When the C center in Al₁₇Ga₂₉B₂N₄₈ at −0.85% lattice strain is calculated with HSE (32% exact exchange) with Kumagai-Oba charge correction, the depth of E(+/−) is 0.282 eV and the correlation energy U of the defect center is -0.237 eV. We ran VASP (PBEsol, Makov-Payne) on the Sn center in Al₃₆Ga₁₀B₂N₄₈ at −1.5% lattice strain and found that its depth of E(+/−) is 0.124 eV, its correlation energy U of the defect center is 0.0930 eV and its optical ionization energy is 1.09 eV. We ran VASP (PBEsol, Makov-Payne) on the Se center in Al₄₂Ga₆N₄₈ at −1% lattice strain and found that its depth of E(+/−) is -0.127 eV, its correlation energy U of the defect center is 0.363 eV and its optical ionization energy is 0.774 eV. When Sn in Al18Ga30N48 is calculated with VASP (PBEsol, Makov-Payne), the depth of E(+/−) is -0.545 eV, the correlation energy U of the defect center is 1.17 eV and the optical ionization energy is -0.0537 eV. We ran our DFT code (r2SCAN, Freysoldt) on germanium in Al₃₄Ga₁₄N₄₈ and found that its depth of E(+/−) is 0.00522 eV, its correlation energy U of the defect center is 0.0874 eV and its optical ionization energy is 1.62 eV. We ran our DFT code (r2SCAN, Freysoldt) on the Si center in Al₄₆Ga₂N₄₈ at +1.5% lattice strain and found that its depth of E(+/−) is -0.168 eV, its correlation energy U of the defect center is 0.450 eV and its optical ionization energy is 1.27 eV. We ran VASP (PBEsol, Makov-Payne) on the Ge center in Al₂₆Ga₂₀B₂N₄₈ at +1% lattice strain and found that its depth of E(+/−) is -0.713 eV and its correlation energy U of the defect center is 1.52 eV. When Sn in Al31Ga14In3N48 at +2% strain is calculated with HSE (32% exact exchange) with Kumagai-Oba charge correction, the depth of E(+/−) is 0.172 eV, the correlation energy U of the defect center is -0.166 eV and the optical ionization energy is 1.68 eV. We ran VASP (PBEsol, Makov-Payne) on the Sn center in Al₃₂Ga₁₄B₂N₄₈ at +1% lattice strain and found that its depth of E(+/−) is -0.229 eV and its correlation energy U of the defect center is 0.564 eV. We ran HSE (32% exact exchange) with Kumagai-Oba charge correction on the S center in Al₄₀Ga₈N₄₈ at −1% lattice strain and found that its depth of E(+/−) is 0.243 eV and its optical ionization energy is 1.39 eV. We ran VASP (PBEsol, Makov-Payne) on C in Al23Ga22B3N48 and found that its depth of E(+/−) is -0.154 eV and its correlation energy U of the defect center is 0.407 eV. We ran HSE (32% exact exchange) with Kumagai-Oba charge correction on the Ge center in Al₄₁Ga₆B₁N₄₈ at −2% lattice strain and found that its depth of E(+/−) is 0.672 eV, its correlation energy U of the defect center is -0.523 eV and its optical ionization energy is 2.29 eV. When tin in Al₂₄Ga₂₄N₄₈ is calculated with VASP (PBEsol, Makov-Payne), the depth of E(+/−) is -0.288 eV, the correlation energy U of the defect center is 0.662 eV and the optical ionization energy is 0.909 eV. When the Sn center in Al₂₀Ga₂₈N₄₈ at −1% lattice strain is calculated with VASP (PBEsol, Makov-Payne), the depth of E(+/−) is -0.341 eV, the correlation energy U of the defect center is 0.763 eV and the optical ionization energy is 0.976 eV. When the Ge center in Al₃₂Ga₁₆N₄₈ at −1% lattice strain is calculated with VASP (PBEsol, Makov-Payne), the depth of E(+/−) is -0.189 eV, the correlation energy U of the defect center is 0.472 eV and the optical ionization energy is 1.50 eV. When germanium in Al₃₆Ga₁₂N₄₈ is calculated with our DFT code (r2SCAN, Freysoldt), the depth of E(+/−) is 0.0634 eV, the correlation energy U of the defect center is -0.0264 eV and the optical ionization energy is 1.68 eV. When the Se center in Al₄₈N₄₈ at +1% lattice strain is calculated with our DFT code (r2SCAN, Freysoldt), the depth of E(+/−) is -0.0126 eV and the correlation energy U of the defect center is 0.590 eV. When the Sn center in Al₃₀Ga₁₆B₂N₄₈ at +1% lattice strain is calculated with HSE (32% exact exchange) with Kumagai-Oba charge correction, the depth of E(+/−) is 0.207 eV and the correlation energy U of the defect center is -0.0274 eV. We ran VASP (PBEsol, Makov-Payne) on Ge in Al38Ga8In2N48 at +0.6% strain and found that its depth of E(+/−) is -0.187 eV, its correlation energy U of the defect center is 0.471 eV and its optical ionization energy is 1.31 eV. When selenium in Al₃₉Ga₉N₄₈ is calculated with our DFT code (r2SCAN, Freysoldt), the depth of E(+/−) is -0.249 eV, the correlation energy U of the defect center is 0.603 eV and the optical ionization energy is 0.539 eV. We ran our DFT code (r2SCAN, Freysoldt) on the C center in Al₁₄Ga₃₁In₃N₄₈ at −0.95% lattice strain and found that its depth of E(+/−) is -0.0980 eV, its correlation energy U of the defect center is 0.271 eV and its optical ionization energy is 1.03 eV. When the Sn center in Al₂₆Ga₁₉In₃N₄₈ at +2% lattice strain is calculated with our DFT code (r2SCAN, Freysoldt), the depth of E(+/−) is -0.399 eV, the correlation energy U of the defect center is 0.878 eV and the optical ionization energy is 0.941 eV. We ran HSE (32% exact exchange) with Kumagai-Oba charge correction on the Sn center in Al₂₈Ga₁₉B₁N₄₈ at −2% lattice strain and found that its depth of E(+/−) is 0.396 eV, its correlation energy U of the defect center is -0.0542 eV and its optical ionization energy is 1.66 eV. When tin in Al₁₀Ga₃₆In₂N₄₈ is calculated with HSE (32% exact exchange) with Kumagai-Oba charge correction, the depth of E(+/−) is -0.328 eV and the correlation energy U of the defect center is 0.721 eV.